DFT results

formula  case  theory  remark  result
hcp-Ru(0001)/CsCl-type-NiAl(110) interface  bottom layer first, 11 lower to 6 upper surface cells, strain at most 1.7%, close-packed rows parallel  DFT (PBEsol)  the same calculation in r2SCAN missed its lab check; an idealized interface  work of adhesion between lower Ru and upper NiAl 4.31 J/m2
bcc Mo(110) / one sheet of graphene / CsCl-type NiAl(110) junction  listed from the bottom up, matched at 19:26:12 surface cells, strained by up to 2.5%, each crystal's close-packed rows turned from the last one's by 5° then 8°, taking the sheet's zigzag rows  vdW-DF-cx  the same calculation in r2SCAN missed its lab check; an idealized interface  work of adhesion (between the lower Mo and the graphene) 1.43 J/m²; work of adhesion (between the graphene and the upper NiAl) 0.51 J/m²
the Ir2Si-terminated MnP-type IrSi(101) / 7 atomic planes of Ta-terminated rock-salt TaN(111) / Ir2Si-terminated MnP-type IrSi(101) junction  listed from the bottom up, matched at 4:12:4 surface cells, strained by up to 3.1%, each crystal's close-packed rows turned from the last one's by 13° then 13°, the two leads aligned  RPBE  the same calculation in r2SCAN missed its lab check; an idealized interface; a layer is distorted or partly rebuilt; a lower structure may exist  W_adh of the upper IrSi on TaN 4.57 J/m2
fcc Ir(111)/CsCl-type RuAl(110) interface  bottom layer first, 15 lower to 8 upper surface cells, strain at most 1.7%, close-packed rows parallel  r2SCAN meta-GGA  this method missed its lab check; an idealized interface; it has moments that may be an artifact  work of adhesion between lower Ir and upper RuAl 4.76 J/m2
L12 Al3Sc(111) / 7 atomic planes of N-terminated rock-salt TiN(111) / L12 Al3Sc(111) junction  bottom → top, 1:4:1 in-plane cells, strain ε_max = 2.3%, 0° between close-packed rows, aligned leads  RPBE  the same calculation in r2SCAN missed its lab check; an idealized interface  W_adh of the upper Al₃Sc on TiN 3.60 J/m2
the N-terminated rock-salt TaN(111) / fcc Al(111) junction  listed from the bottom up, matched at 13:16 surface cells, strained by up to 0.4%, each crystal's close-packed rows turned from the last one's by 14°  RPBE  the same calculation in r2SCAN missed its lab check; an idealized interface  work of adhesion per unit area for aluminum atop TaN 0.96 J/m2
face-centred cubic Cu(111) contact with a 7-atomic-layer hexagonal close-packed Ru(0001) interlayer  layers given from bottom to top, coincidence supercell of 13:12:13 surface cells, strain ≤ 1.8%, close-packed directions rotated by 16° then 16° from one crystal to the next, both leads in the same orientation  DFT (PBEsol)  the same calculation in r2SCAN missed its lab check; an idealized interface  adhesion energy of the Ru/upper Cu interface 3.57 J/m2
bcc Mo(110) / 4 atomic planes of bcc Ta(110) / bcc W(110) junction  stacking listed from the bottom, up to 2.7% strain, close-packed rows aligned  r2SCAN meta-GGA  this method missed its lab check; an idealized interface  work of adhesion (between the lower Mo and the Ta) 6.00 J/m²; adhesion energy of the Ta/upper W interface 6.45 J/m2
(111) fcc Cu/(001) C49 ZrSi₂ heterojunction  from bottom to top, interface supercell of 19:4 surface cells, strain no more than 2.4%, close-packed rows 1° off those of the crystal before  DFT (PBEsol)  the same calculation in r2SCAN missed its lab check; an idealized interface  work of adhesion between lower Cu and upper ZrSi₂ 2.55 J/m2
the fcc Al(111) / 4 atomic planes of hcp Ru(0001) / fcc Al(111) junction  listed from the bottom up, strained by up to 3%, close-packed rows parallel, the two leads aligned  r2SCAN meta-GGA  this method missed its lab check; an idealized interface  adhesion energy of the Ru/upper Al interface 4.84 J/m2
bcc Ta(110) / MnP-type NiSi(010) junction  from bottom to top, interface supercell of 11:3 surface cells, strain no more than 0.8%, close-packed rows 7° off those of the crystal before  DFT (PBEsol)  the same calculation in r2SCAN missed its lab check; an idealized interface; a lower structure may exist  work of adhesion between lower Ta and upper NiSi 4.23 J/m2
fcc Ir(111)/CsCl-type IrAl(110) interface  bottom layer first, 15 lower to 8 upper surface cells, strain at most 1.9%, close-packed rows parallel  RPBE  the same calculation in r2SCAN missed its lab check; an idealized interface  work of adhesion between lower Ir and upper IrAl 3.38 J/m2
fcc Al(111) / C54 TiSi2(001) junction  listed from the bottom up, matched at 3:1 surface cells, strained by up to 1.5%, close-packed rows parallel, with a the shortest axis and c the longest  RPBE  the same calculation in r2SCAN missed its lab check; an idealized interface  work of adhesion between lower Al and upper TiSi₂ 2.00 J/m2
the hcp Ru(0001) / bcc Mo(110) junction  the lowest in energy of 3 small samples, listed from the bottom up, matched at 15:14 surface cells, strained by up to 1.4%, each crystal's close-packed rows turned from the last one's by 11°, with about 50% of the atoms exchanged at random between the two interfacial planes  DFT (PBEsol)  the same calculation in r2SCAN missed its lab check; the mixing is imposed, and needn't be stable  interfacial work of adhesion between the Ru underlayer and the Mo overlayer, with the demixing contribution included 5.15 J/m2
fcc Cu(111) / Os2Al3-type Os2Al3(110) junction  from bottom to top, interface supercell of 12:2 surface cells, strain no more than 2.3%, close-packed rows 12° off those of the crystal before  RPBE  the same calculation in r2SCAN missed its lab check; an idealized interface  work of adhesion between lower Cu and upper Os₂Al₃ 2.47 J/m2
coincidence interface of Cu(111) with N-terminated wurtzite AlN(000-1)  13:9 coincidence cell, rotation angle 13.9°, AlN strained by -2.2% and -2.2%  r2SCAN+rVV10  the same calculation in r2SCAN missed its lab check; an idealized interface; the clean interface may be only metastable  W_adh 3.78 J/m2; work of separation along the original interface plane, each face keeping its interfacial atoms 4.54 J/m2